Within r²SCAN, Al2SSe2 [I41md] (at 2 GPa) is found to have a strong-absorption onset (α = 10 μm⁻¹) of 4.578 eV, a R(589 nm) of 15.91 %, a n(589 nm) of 2.327, an extinction coefficient κ (λ = 589 nm) of 0.000, a n(193 nm) of 2.855 and an extinction coefficient κ (λ = 193 nm) of 2.031.

chalcopyrite CuBSe2 [I-42d] (-0.5% biaxial strain in the (100) plane) was studied in r²SCAN, where its strong-absorption onset (α = 10 μm⁻¹) equals 2.737 eV, its R(589 nm) equals 29.70 %, its n(589 nm) equals 3.396, its extinction coefficient κ (λ = 589 nm) equals 0.002, its n(193 nm) equals 2.722 and its extinction coefficient κ (λ = 193 nm) equals 1.709.

β-silver gallate (-1% biaxial strain parallel to (100)) was studied in HSE06, where its strong-absorption onset (α = 10 μm⁻¹) equals 3.628 eV, its R(589 nm) equals 15.80 %, its n(589 nm) equals 2.288, its extinction coefficient κ (λ = 589 nm) equals 0.242, its n(193 nm) equals 2.012 and its extinction coefficient κ (λ = 193 nm) equals 0.534.

Within M08-SO, orthorhombic cadmium metatitanate (CdTiO3) [Pnma] (ε_[001] = -0.8%, uniaxial) is found to have a strong-absorption onset (α = 10 μm⁻¹) of 7.366 eV, a R(589 nm) of 11.76 %, a n(589 nm) of 2.044, an extinction coefficient κ (λ = 589 nm) of 0.000, a n(193 nm) of 2.501 and an extinction coefficient κ (λ = 193 nm) of 0.000.